* fluorite-type PtGa2: revPBE (remark: doubtful) density of states N(E) averaged over approximately EF ± 0.4 eV 0.433 states/eV per atom
* Zr2Al (I4/mcm, tetragonal), neutral carbon at an interstitial site, (001)-oriented, in-plane biaxial strain of -0.8%, supercell size 24 atoms: DFT (PBE) density of states N(E) averaged over approximately EF ± 0.4 eV 0.941 states/eV per atom
* CdNiTiTe4, two-dimensional crystal: DFT-LDA density of states N(E) averaged over approximately EF ± 0.4 eV 0.849 states/eV per atom
* InBP2 (P3m1, trigonal): r2SCAN+D3(BJ) density of states N(E) averaged over approximately EF ± 0.4 eV 0.092 states/eV per atom
* WNbSe2Te2 (P3m1, trigonal): r2SCAN+rVV10 density of states N(E) averaged over approximately EF ± 0.4 eV 0.436 states/eV per atom
* Pt3Pd2Ni3Si4 (Pm), neutral Pt-on-Ni antisite (4-fold site), 24-atom cell: DFT (PBE) density of states N(E) averaged over approximately EF ± 0.4 eV 0.209 states/eV per atom
* ScAlAs2 (R-3m), S substituting for As, 7.14% S: DFT (PBEsol) density of states N(E) averaged over approximately EF ± 0.4 eV 0.245 states/eV per atom
* V2TaTiC4 (P2/c, monoclinic): DFT-LDA density of states N(E) averaged over approximately EF ± 0.4 eV 0.431 states/eV per atom
* A15 Nb3Sb: LAK density of states N(E) averaged over approximately EF ± 0.4 eV 0.525 states/eV per atom
* TaZrTe3S (Pm, monoclinic): PBE+D3(BJ) density of states N(E) averaged over approximately EF ± 0.4 eV 0.507 states/eV per atom, mixing enthalpy with respect to P2/m TaZrS4 and P2/m TaZrTe4 23.23 meV per atom
* MgAg2 (Cmcm), neutral Ag-on-Mg antisite, 36-atom cell: DFT (PBEsol) density of states N(E) averaged over approximately EF ± 0.4 eV 0.322 states/eV per atom
* α-tantalum hemicarbide (P-3m1, trigonal), neutral tantalum vacancy, simulation box of 27 atoms: DFT (PBEsol) density of states N(E) averaged over approximately EF ± 0.4 eV 0.391 states/eV per atom
* Co3Ge2 (P-6m2, hexagonal): DFT (PBE) density of states N(E) averaged over approximately EF ± 0.4 eV 1.049 states/eV per atom, spin polarization near the Fermi level -42.02 %, largest atomic spin magnetic moment 0.912 μ_B
* TaMo3S6Te2 (P-6m2): PBE+D3(BJ) density of states N(E) averaged over approximately EF ± 0.4 eV 0.231 states/eV per atom
* Hf2Zr3N5 (R-3m): r2SCAN+rVV10 density of states N(E) averaged over approximately EF ± 0.4 eV 0.306 states/eV per atom
* Li2CdPd (Fm-3m, cubic), indium at the cadmium position, with 25% indium: AM05 (remark: doubtful) density of states N(E) averaged over approximately EF ± 0.4 eV 0.285 states/eV per atom